| Compound | Space group | System | Method | Remark | Highest phonon wavenumber at q = 0 (without LO–TO splitting) [cm^-1] | measured |
|---|---|---|---|---|---|---|
| ZrS$_{3}$ (zirconium trisulfide) | #11 | -1% biaxial strain in the (001) plane | GFN1-xTB (tight binding) | doubtful: it relaxed to a cell whose proportions differ from the given one's by over 8%; without LO-TO splitting | 468 | unstrained ZrS3 (P21/m): highest zone-centre phonon 529 cm⁻¹ (298 K, Ag mode, Raman) |
| ScNbO$_{4}$ (scandium niobate) | #115 | - | DFT-PBE | without LO-TO splitting | 636 | - |